Task: estimate the ωB97X-D3(BJ) result for the transition state of the gas-phase ligand exchange Co(CH2CHCH2)(CO)3 + AlI3 → CoI(CO)3 + Al(CH2CHCH2)I2 (singlet path, step 1 of 2).
Answer: Co–C distance (bond broken in the reaction) 2.01 Å, MBO of the Co–C bond that breaks in the reaction 1.62, Al–I distance (bond broken in the reaction) 2.49 Å, MBO of the Al–I bond that breaks in the reaction 1.10, separation of the cobalt and iodine atoms between which the reaction forms a bond 4.01 Å and bond order (Mayer) of the Co–I bond formed on going from reactants to products 0.00